DFT results

Q: What does DFT (PBEsol) give for a (110) slab of B1 ZrN (4.8 Å slab)?
A: The surface energy γ is 2.98 J m⁻².

Q: What does MACE-MPA-0 (machine-learned potential) give for a (001) slab of S-phase MgCuAl₂ (3.6 Å slab)?
A: The surface energy γ is 1.26 J m⁻².

Task: estimate the DFT (PBEsol) result for a (010) slab of beta-PtI₂ in P2₁/c (12.8 Å slab).
Answer: surface energy γ 0.45 J m⁻²

Q: What does DFT-LDA give for a (111) slab of L12 Fe₃Ge (8.4 Å slab) (remark: doubtful: it includes the strain energy of another functional's geometry)?
A: The surface energy γ is 2.06 J m⁻².

Q: What does DFT (PBEsol) give for a (001) slab of SnSTe in F-43m (16.9 Å slab) (remark: doubtful: it includes the strain energy of another functional's geometry)?
A: The surface energy γ is 0.31 J m⁻².

Q: What does r2SCAN meta-GGA give for the (11-20) surface of Zn4SSe3 in R3m (7.9 Å film) (remark: doubtful: it includes the strain energy of another functional's geometry)?
A: The surface energy γ is 0.43 J m⁻².

Q: What does MACE-MPA-0 (machine-learned potential) give for a (010) slab of MoP₂ in Cmc2₁ (5.6 Å slab)?
A: The surface energy γ is 1.20 J m⁻².

Q: What does DFT (PBE) give for a (11-20) slab of CuPt-ordered GaP₀.₅As₀.₅ (4.0 Å slab)?
A: The surface energy γ is 0.48 J m⁻².

Q: What does DFT (PBEsol) give for a (11-20) slab of TaNbN in P3m1 (6.2 Å slab)?
A: The surface energy γ is 2.99 J m⁻².

Q: What does DFT (PBEsol) give for a (110) slab of Hf₂ZrTi₂N₅ in I4/mmm (8.8 Å slab)?
A: The surface energy γ is 1.59 J m⁻².

Q: What does BLYP give for a (11-20) slab of LiFeN in P6₃mc (4.4 Å slab) (remark: doubtful: it includes the strain energy of another functional's geometry)?
A: The surface energy γ is 1.44 J m⁻².

Task: estimate the DFT (PBEsol) result for a (010) slab of Ag₂Cd in Immm (8.3 Å slab) (remark: doubtful: it includes the strain energy of another functional's geometry).
Answer: surface energy γ 1.06 J m⁻²

Task: estimate the PET-OMAD-S (machine-learned potential) result for a (010) slab of MnP-type PdGe (5.3 Å slab).
Answer: surface energy γ 1.25 J m⁻²

Task: estimate the DFT (PBEsol) result for a (100) slab of Ti₃Nb in I4/mmm (7.8 Å slab).
Answer: surface energy γ 1.90 J m⁻²

Experiment gives TiO2 (rutile, P42/mnm) a mean surface energy of 2.2 J/m² (surface enthalpy).
Task: estimate the DFT-LDA result for a (001) slab of baddeleyite-type TiO₂ in P2₁/c (5.0 Å slab) (remark: doubtful: it includes the strain energy of another functional's geometry).
Answer: surface energy γ 1.13 J m⁻²

Task: estimate the PW91 result for a (11-20) slab of SnGe₄C in P3m1 (5.8 Å slab) (remark: doubtful: it includes the strain energy of another functional's geometry).
Answer: surface energy γ 0.17 J m⁻²

Q: What does DFT (PBE) give for a (110) slab of cubic BAs (5.1 Å slab)?
A: The surface energy γ is 1.49 J m⁻².

Task: estimate the DFT (PBE) result for a (100) slab of MnSTe in Pca2₁ (5.9 Å slab) (remark: doubtful: it includes the strain energy of another functional's geometry).
Answer: surface energy γ 0.00 J m⁻²

Task: estimate the DFT (PBE) result for a (11-20) slab of Ag₂CeAs₂ in P-3m1 (8.7 Å slab).
Answer: surface energy γ 0.79 J m⁻²

Q: What does DFT (PBE) give for a (010) slab of NiAgAl₂ in C2/m (4.3 Å slab)?
A: The surface energy γ is 1.32 J m⁻².

Task: estimate the vdW-DF result for the (11-20) surface of LaCo2Ge in R-3m (8.1 Å film) (remark: doubtful: it includes the strain energy of another functional's geometry).
Answer: surface energy γ 1.29 J m⁻²

In the lab, the (110) surface of InP (F-43m) shows a surface energy of 0.86 J/m² ((110) face, fracture surface energy).
Task: estimate the PBE+D3(BJ) result for a (110) slab of InP (8.3 Å slab).
Answer: surface energy γ 0.82 J m⁻²

Q: What does DFT-LDA give for a (001) slab of YSc₄N₅ in I4/m (9.1 Å slab) (remark: doubtful: it includes the strain energy of another functional's geometry)?
A: The surface energy γ is 1.42 J m⁻².

Task: estimate the r2SCAN meta-GGA result for the (001) surface of AuGa in Pnma (6.3 Å film).
Answer: surface energy γ 0.87 J m⁻²

Task: estimate the optB86b-vdW result for a (110) slab of WGeSi in I4mm (13.9 Å slab) (remark: doubtful: it includes the strain energy of another functional's geometry).
Answer: surface energy γ 2.28 J m⁻²

Q: What does PET-MAD-S 1.6 (machine-learned potential) give for a (100) slab of rutile GeO₂ (11.1 Å slab)?
A: The surface energy γ is 1.16 J m⁻².

Task: estimate the DFT (PBEsol) result for a (100) slab of B27 TiSi (12.8 Å slab) (remark: doubtful: it includes the strain energy of another functional's geometry).
Answer: surface energy γ 2.66 J m⁻²

Task: estimate the PET-OMat-S (machine-learned potential) result for a (11-20) slab of CuGaTe₂ in R-3m (6.1 Å slab).
Answer: surface energy γ 0.33 J m⁻²

Q: What does r2SCAN meta-GGA give for a (11-20) slab of WCo in P-6m2 (6.7 Å slab) (remark: doubtful: it includes the strain energy of another functional's geometry)?
A: The surface energy γ is 2.74 J m⁻².

Q: What does PET-OMat-S (machine-learned potential) give for a (11-20) slab of GaAl₃AsSb₃ in R3m (10.8 Å slab)?
A: The surface energy γ is 0.51 J m⁻².

Task: estimate the DFT (PBE) result for the (010) surface of FeNiB2 in Pmn21 (15.2 Å film) (remark: doubtful: it includes the strain energy of another functional's geometry).
Answer: surface energy γ 2.66 J m⁻²

Task: estimate the DFT (PBE) result for the (010) surface of TiTaNbMo3 in Cmm2 (6.8 Å film) (remark: doubtful: it includes the strain energy of another functional's geometry).
Answer: surface energy γ 2.52 J m⁻²